Formula, System, Method, Remark, Initial-state ΔBE(O 1s) vs. the O mean in the defect-free film [eV], Change in the atom's initial-state O 1s binding energy on introducing the defect [eV]
amorphous InGaZnO4 (a-InGaZnO4), "O atom (bonded to 2 In and 1 Ga; 3.40 Å from the defect) at an O vacancy holding one H (charge +1; as H on metal; the missing O was bonded to 3 In and 1 Zn; nearest metals Zn at 1.8 Å, In at 2.1 Å, In at 2.4 Å, In at 2.5 Å and Ga at 3.6 Å)", DFT-r2SCAN, "not checked against measurements; a learned potential made the glass; without the cell's charged background, about 0.2 eV higher per unit of positive charge; with the core hole its sign may differ", 0.01, 0.17